| compound | space group | theory | magnetization [T] |
|---|---|---|---|
| K4O12Pu3Rb | I4/m | r²SCAN+U | 0.18 |